DFT results

La3Au3In8 in C2/m
functional: r2SCAN
shortest Au–In bond length: 2.72 angstrom
first-neighbor distance r(In–In): 2.96 angstrom
shortest La–In bond length: 3.32 angstrom

C$_{7}$H$_{5}$Cl$_{2}$NS in P2$_{1}$/c
functional: r2SCAN+rVV10
shortest H–N bond length: 1.03 angstrom
shortest C–H bond length: 1.08 angstrom
first-neighbor distance r(C–C): 1.39 angstrom
shortest C–S bond length: 1.65 angstrom
shortest C–Cl bond length: 1.73 angstrom

Nb$_{2}$Cr$_{3}$Fe in R-3m
functional: r2SCAN
first-neighbor distance r(Cr–Cr): 2.41 angstrom
shortest Cr–Fe bond length: 2.48 angstrom
shortest Nb–Fe bond length: 2.83 angstrom

NaSb$_{5}$O$_{8}$ in P-1
functional: r2SCAN
shortest Sb–O bond length: 1.95 angstrom
shortest Na–O bond length: 2.31 angstrom

Zr$_{6}$PtAl$_{2}$ in P-62m
functional: r2SCAN
shortest Zr–Pt bond length: 2.72 angstrom
shortest Zr–Al bond length: 2.98 angstrom

ScMgZr$_{2}$ in P4mm
functional: r2SCAN
shortest Sc–Zr bond length: 3.17 angstrom
first-neighbor distance r(Zr–Zr): 3.19 angstrom
shortest Mg–Zr bond length: 3.22 angstrom

RuRh2Pt2 in Immm
functional: r2SCAN
first-neighbor distance r(Rh–Rh): 2.60 angstrom
shortest Ru–Rh bond length: 2.69 angstrom
shortest Ru–Pt bond length: 2.70 angstrom

C$_{5}$H$_{13}$KN$_{2}$O$_{9}$P$_{2}$ in P-1
functional: r2SCAN+rVV10
shortest O–H bond length: 0.97 angstrom
shortest N–H bond length: 1.05 angstrom
shortest C–H bond length: 1.08 angstrom
shortest C–N bond length: 1.33 angstrom
shortest C–O bond length: 1.42 angstrom
shortest P–O bond length: 1.51 angstrom

KAgBr$_{6}$ in P-1
functional: r2SCAN+rVV10
first-neighbor distance r(Br–Br): 2.39 angstrom
shortest Ag–Br bond length: 2.51 angstrom
shortest K–Br bond length: 3.21 angstrom

Eu(OH)Cl in P6$_{3}$mc
functional: r2SCAN
shortest O–H bond length: 0.97 angstrom
shortest Eu–O bond length: 2.46 angstrom
shortest H–Cl bond length: 2.77 angstrom

NpHTeI in R3m
functional: r2SCAN+rVV10
shortest Np–H bond length: 2.30 angstrom
shortest Np–Te bond length: 3.09 angstrom
shortest H–I bond length: 3.13 angstrom

Cu$_{3}$Ti(PO$_{4}$)$_{4}$ in Pm
functional: r2SCAN
shortest P–O bond length: 1.51 angstrom
shortest Cu–O bond length: 1.83 angstrom
shortest Ti–O bond length: 1.86 angstrom